DFT results

Calculations on the gas-phase reaction CH3C(CH2)OH → CH2CCH2 + H2O with ωB97M(2)//PBE0-D3(BJ) (remark: not checked against measurements) yield a reaction enthalpy at 298 K of 123.2 kJ/mol.

Calculations on the gas-phase reaction Si(tBu)4 → SiH(tBu)3 + Me2C=CH2 with ωB97M-V//PBE0-D3(BJ) (remark: not checked against measurements) yield a reaction enthalpy at 298 K of 55.1 kJ/mol, a Gibbs energy of reaction at 298 K and 1 bar of -13 kJ/mol, a Gibbs energy of reaction at 500 K and 1 bar of -57 kJ/mol and a Gibbs energy of reaction at 700 K and 1 bar of -100 kJ/mol.

With ωB97M-V//ωB97X-D3(BJ), we obtain for the gas-phase reaction MoOCl4 + Si(OH)(CH3)(OSiH3)2 → MoO(OSi(CH3)(OSiH3)2)Cl3 + HCl (second reactant: a molecular model of a silanol beside a methyl; surface modeled: a low-k organosilicate) (remark: not checked against measurements; the new group bends back onto the metal, which a surface may not allow) a reaction enthalpy at 298 K of -48.4 kJ/mol, a Gibbs energy of reaction at 100 °C and 1 bar of -24.5 kJ/mol, a Gibbs energy of reaction at 200 °C and 1 bar of -18.4 kJ/mol, a Gibbs energy of reaction at 300 °C and 1 bar of -12.4 kJ/mol and a Gibbs energy of reaction at 400 °C and 1 bar of -6.5 kJ/mol.

With PW6B95-D3(BJ)//ωB97X-D3(BJ), we obtain for the gas-phase protolysis Mo(CH2CHCH2)Cp(CO)2 + HCOOH → Mo(CH2CHCH2)(HCOO)(CO)2 + CpH (remark: the same calculation in ωB97M-V missed its lab check on transition metals' reaction enthalpies) a reaction enthalpy at 298 K of 114.2 kJ/mol.

With CCSD(T)//PBE0-D3(BJ), we obtain for the gas-phase reaction ZnMe(tBu) → ZnHMe + Me2C=CH2 (remark: not checked against measurements) a reaction enthalpy at 298 K of 79.2 kJ/mol.

With CCSD(T)//PBE0-D3(BJ), we obtain for the gas-phase reaction Al(dmap)I2 → Al(CH3N(CH2)CH3)I2 + CH3CHO (dmap: 1-dimethylamino-2-propoxide) (remark: not checked against measurements) a reaction enthalpy at 298 K of 272.1 kJ/mol.

Calculations on the ligand-exchange pathway from TaBr5 + Al(C2H5)3 to Ta(C2H5)Br4 + Al(C2H5)2Br in the gas phase with CCSD(T)//ωB97X-D3(BJ) (remark: not checked against measurements) yield a reaction enthalpy at 298 K of -61.2 kJ/mol.

With PBE0-D3(BJ)//ωB97X-D3(BJ), we obtain for the gas-phase conversion of TiCl4 to TiCl3I via protonolysis by HI with release of HCl (remark: the same calculation in ωB97M-V missed its lab check on transition metals' reaction enthalpies) a reaction enthalpy at 298 K of 7.5 kJ/mol.

With PBE0-D3(BJ), we obtain for the gas-phase reaction AsMe3 + NH3 → AsMe2(NH2) + CH4 (remark: not checked against measurements) a reaction enthalpy at 298 K of -5.4 kJ/mol and a reaction entropy at 298 K and 1 bar of 5 J/(mol K).

Calculations on the gas-phase protolysis B(CH3)3 + HCOOH → B(CH3)2(OCHO) + CH4 with ωB97M-V//ωB97X-D3(BJ) yield a reaction enthalpy at 298 K of -110.1 kJ/mol, a Gibbs energy of reaction at 100 °C and 1 bar of -102.8 kJ/mol, a Gibbs energy of reaction at 200 °C and 1 bar of -101.1 kJ/mol, a Gibbs energy of reaction at 300 °C and 1 bar of -99.4 kJ/mol and a Gibbs energy of reaction at 400 °C and 1 bar of -97.8 kJ/mol.

With ωB97M-V//PBE0-D3(BJ), we obtain for the gas-phase reaction SiF3(NEt2) → SiF3(NHEt) + C2H4 (remark: not checked against measurements) a reaction enthalpy at 298 K of 73.6 kJ/mol, a Gibbs energy of reaction at 298 K and 1 bar of 24 kJ/mol, a Gibbs energy of reaction at 500 K and 1 bar of -11 kJ/mol and a Gibbs energy of reaction at 700 K and 1 bar of -46 kJ/mol.

With ωB97M(2)//PBE0-D3(BJ), we obtain for the gas-phase reaction NbCl3 → NbCl2 + Cl (remark: not checked against measurements) a reaction enthalpy at 298 K of 414.3 kJ/mol.

With ωB97M-V//ωB97X-D3(BJ), we obtain for the gas-phase abstraction Ni(dmap)2 + H → Ni(CH3N(CH3)CH2CH(CH2)O)(dmap) + H2 (dmap: 1-dimethylamino-2-propoxide) (remark: this method missed its lab check on transition metals' reaction enthalpies) a reaction enthalpy at 298 K of -3.1 kJ/mol, a Gibbs energy of reaction at 100 °C and 1 bar of -16.1 kJ/mol, a Gibbs energy of reaction at 200 °C and 1 bar of -19.8 kJ/mol, a Gibbs energy of reaction at 300 °C and 1 bar of -23.8 kJ/mol and a Gibbs energy of reaction at 400 °C and 1 bar of -27.8 kJ/mol.

Calculations on RuCl4 + Si2H6 → Ru(SiH3)Cl3 + SiH3Cl (silylation, gas phase) with r2SCAN-D4//ωB97X-D3(BJ) (remark: not checked against measurements; a ground state's spin is unsure; a species has a lower, rearranged form) yield a reaction enthalpy at 298 K of -119.2 kJ/mol.

With CCSD(T)//PBE0-D3(BJ), we obtain for the gas-phase reaction GaH2(NMe2) → GaH3 + MeN=CH2 (remark: not checked against measurements) a reaction enthalpy at 298 K of 149.0 kJ/mol.

With ωB97M-V//PBE0-D3(BJ), we obtain for the gas-phase reaction SnMe(NMe2)3 + NH3 → SnMe(NH2)(NMe2)2 + HNMe2 (remark: not checked against measurements) a reaction enthalpy at 298 K of 1.6 kJ/mol, a Gibbs energy of reaction at 298 K and 1 bar of -8 kJ/mol, a Gibbs energy of reaction at 500 K and 1 bar of -16 kJ/mol and a Gibbs energy of reaction at 700 K and 1 bar of -25 kJ/mol.